Computed values

rev-vdW-DF2 gives adsorbed CHCHCHCHCO on Co(0001) a nearest surface Co distance from adsorbate C of 1.87 Å, a nearest surface Co distance from adsorbate O of 2.11 Å, a d_C–H of the adsorbed species of 1.14 Å, a maximum C-C bond length within the adsorbate of 1.46 Å and a d_C–O of the adsorbed species of 1.32 Å.
PBE0-D3(BJ)//ωB97X-D3(BJ) predicts that the gas-phase dissociation ZrCl(OMe)2 → Zr(OMe)2 + Cl (remark: not checked against measurements; a ground state's spin is unsure) has a dissociation energy at 0 K of 5.46 eV.
optB88-vdW//r2SCAN+rVV10 predicts that the reaction Ru(dmbd)(CO)3 → Ru(CO)3* + dmbd* (Ru(dmbd)(CO)3 = tricarbonyl(2,3-dimethylbutadiene)ruthenium) on clean Mo(110) surface (surface cell area 1.12 nm²) (remark: not checked against measurements) has a ΔE_r for forming the adsorbed products from the non-interacting reactants, with the surface annealed of -5.17 eV.
transition-state theory on optB88-vdW//r2SCAN+rVV10 gives RuO4 adsorbed on a full inhibitor layer of 3-hexyne (bound by hexyne → C6H9* + ½ H2; 2.7 per nm²), less one molecule per cell, on clean Cu(111) surface (at a gas pressure of 10 Pa, in a 1.48 nm² simulation cell) (remark: not checked against measurements; with estimated vibrations) a log10 of the equilibrium fractional coverage of the molecular (non-dissociated) precursor state at 250 °C, ignoring its reactions of 0.0.